Task: estimate the PBE+D3(BJ) result for ZrSSe in No. 160.
Answer: mean Fermi velocity ⟨vF⟩ 1.795 10⁵ m/s

Q: What does DFT (PBEsol) give for Pb2HfTiO6 in Pmm2 (+1% biaxial strain in the (001) plane, other dimensions held)?
A: The total energy per atom referenced to zero strain is 2.794 meV per atom and the average in-plane normal stress (+ tensile, − compressive) is 3.216 GPa.

Q: What does DFT (PBEsol) give for ordered AlAs0.75Sb0.25 in No. 8?
A: The bulk modulus B is 66 GPa.

Q: What does DFT (PBEsol) give for LaPt5 in No. 191 (-0.8% uniaxial strain along [1-100])?
A: The total energy per atom referenced to zero strain is 0.790 meV per atom and the applied uniaxial stress (σ > 0 for tension) is -1.677 GPa.

Q: What does DFT (PBE) give for HCdOF in P63mc (remark: without LO-TO splitting)?
A: The top zone-centre optical mode is 3717 cm⁻¹.

Task: estimate the DFT (PBEsol) result for Sc4GaAl3N8 in Pm (+1% uniaxial strain along [100]).
Answer: distance from aluminum to the furthest atom in its first coordination sphere 2.199 Å and average transverse strain -0.208 %

Q: What does DFT (PBEsol) give for a two-dimensional (2D) nanosheet of BiIn2SbTe6 (+2% uniaxial strain along a shortest lattice vector)?
A: The CBM depth below vacuum is 5.18 eV.

Q: What does PBE+D3(BJ) give for Mo3SnS5Se3 in No. 156 (-1% uniaxial strain along [11-20])?
A: The a-axis length is 3.306 Å, the c-axis length is 24.42 Å, the mass per unit volume is 5.811 g/cm³, the mean NN distance is 2.486 Å, the shortest bond length from Se to its first coordination sphere is 2.528 Å and the distance from selenium to the furthest atom in its first coordination sphere is 2.546 Å.

Q: What does r2SCAN meta-GGA give for TaMnB4 in No. 186 (spins ferromagnetic)?
A: The magnetic moment is 0.36 μB per atom.

Q: What does DFT (PBEsol) give for zinc-blende GaN in F-43m (+1.2% biaxial strain in the (110) plane)?
A: The total energy per atom referenced to zero strain is 3.980 meV per atom and the average in-plane normal stress (+ tensile, − compressive) is 4.757 GPa.

Task: estimate the HSE06@PBE result for a two-dimensional (2D) nanosheet of molybdenum disulfide (+1.6% uniaxial strain in its plane, at right angles to a shortest lattice vector, other dimensions held).
Answer: calculated VBM–CBM gap 2.28 eV

When unstrained ZnSe0.5Te0.5 (alloy, F-43m) is measured, the band gap is 2.12 eV.
Q: What does DFT (PBEsol) give for ordered ZnSe0.5Te0.5 in No. 160 (+3% uniaxial strain along [0001])?
A: The calculated VBM–CBM gap is 0.36 eV.

Task: estimate the PBE0 result for Ba2SnTiO6 in Fm-3m.
Answer: calculated VBM–CBM gap 4.98 eV

Q: What does DFT (PBE) give for Ag2ZnC4N4S4 in No. 15 (-0.75% uniaxial strain along [100])?
A: The calculated VBM–CBM gap is 3.11 eV.

Task: estimate the DFT (PBEsol) result for Cd2SrIrO6 in No. 225.
Answer: formation energy per atom -0.96 eV per atom

Q: What does DFT (PBEsol) give for GaY3N4 in No. 6?
A: The me* is 0.34 mₑ.

Task: estimate the LAK result for KMgAs in No. 129.
Answer: V/N 26.8 Å³/atom

Task: estimate the DFT (PBEsol) result for ordered In0.5Ga0.5As in No. 8.
Answer: a-axis length 13.84 Å, cell parameter along the b axis 4.162 Å, c-axis length 11.75 Å, mass per unit volume 5.451 g/cm³ and mean NN distance 2.500 Å

Task: estimate the DFT (PBE) result for Sn3GeO8 in Immm.
Answer: calculated VBM–CBM gap 0.74 eV

Q: What does DFT-LDA give for InGaP2 in R3m (on the lattice of InGaAs2)?
A: The single-crystal elastic constant C44 is 33.86 GPa, the Hill-averaged Poisson ratio is 0.171, the longitudinal wave velocity of the polycrystalline aggregate is 4.776 km/s, the shear sound speed (polycrystalline) is 3.010 km/s and the ΘD (elastic) is 336.6 K.

Task: estimate the DFT-LDA result for L10 NiCu (-1% uniaxial strain along [110]).
Answer: V/N 10.4 Å³/atom

Task: estimate the DFT (PBEsol) result for ordered In0.5Al0.5P0.5Sb0.5 in No. 115.
Answer: a-axis length 4.242 Å, c-axis length 12.02 Å, mass per unit volume 4.524 g/cm³, mean NN distance 2.541 Å, shortest bond length from Al to its first coordination sphere 2.458 Å and distance from aluminum to the furthest atom in its first coordination sphere 2.631 Å

Task: estimate the DFT (PBEsol) result for ordered NiGe0.25Si0.75 in No. 146 (+0.5% biaxial strain in the (0001) plane).
Answer: strain component in the direction normal to (0001) -0.541 %

Task: estimate the DFT (PBEsol) result for yavapaiite-type BaMoP2O8 (-2% uniaxial strain along [001]).
Answer: magnetic moment 0.17 μB per atom